At the r2SCAN level, an In atom (neighbours O at 2.06, 2.08 and 2.14 Å; H at 1.71 Å; nearest metal Zn at 3.16 Å; 1.71 Å from the defect) at interstitial H (charge -1; as H on metal; nearest metals In at 1.7 Å, Zn at 2.8 Å, Ga at 3.6 Å and Ga at 3.8 Å) in low-density amorphous InGaZnO4 (4.75 g/cm³) (remark: not checked against measurements; a learned potential made the glass; usually not the lowest form at this charge; without the cell's charged background, about 0.2 eV higher per unit of positive charge; with the core hole its sign may differ) shows an initial-state In 1s binding-energy shift (relative to its element's mean in the defect-free film) of -0.27 eV and an initial-state In 1s binding-energy shift (relative to the same atom without the defect) of -0.13 eV.